DFT results

HfTa₃Ti₆Ir₂ (#160) | r²SCAN+rVV10 | calculated band-gap energy 0.00 eV
HfW₂O₈ (#164), -1.6% biaxial strain in the (0001) plane | DD-r²SCANH | calculated band-gap energy 6.76 eV
InPbI₂Br (#8) | HSE06 hybrid DFT | calculated band-gap energy 2.44 eV
AlBN2 (R3m), at 1.5 GPa | M06-SX | calculated band-gap energy 4.47 eV
LaGaSiN (#129) | HSE06 hybrid DFT | calculated band-gap energy 0.00 eV
Be₂SSe (#115), +1.6% uniaxial strain along [110], other dimensions held | r²SCAN0 | calculated band-gap energy 4.42 eV
CrSi₂ (#70), +3% biaxial strain in the (001) plane | GAM | calculated band-gap energy 0.19 eV; vs measured: unstrained CrSi2 (C40, P6222): band gap 0.35 eV (single crystal)
zinc-blende GaAs (F-43m) | SG4 | calculated band-gap energy 0.51 eV; vs measured: band gap 1.43 eV (zincblende)
V₅Pd (#123), on the lattice of Ti5Pd | HSE06 hybrid DFT | calculated band-gap energy 0.00 eV
CoAsO₄ (#12), +1.2% biaxial strain in the (100) plane | r²SCAN+D3(BJ) | calculated band-gap energy 1.83 eV
CrTiSi₃C₅ (#156), -1% biaxial strain in the (0001) plane | r²SCANh | calculated band-gap energy 0.70 eV
IrWO₅ (#38) | DFT-LDA | calculated band-gap energy 0.00 eV